## L10 NiPt (P4/mmm, No. 123)
MEAM (force field) results
volume: 13 Å³ per atom

## tin tantalum molybdenum sulfide SnTaMoS₆ (P3m1, No. 156), external pressure of 4.5 GPa
rev-vdW-DF2 results
volume: 18 Å³ per atom

## ScI3 (P63/m), started as P63/m
PET-OMAD-S+D3(BJ) (machine-learned potential) results
remark: doubtful: it relaxed to a cell whose proportions differ from the given one's by over 8%
volume: 35 Å³ per atom

## Cu2Al3 (P-3m1), +1.6% uniaxial strain along [1-100]
vdW-DF-cx results
volume: 15 Å³ per atom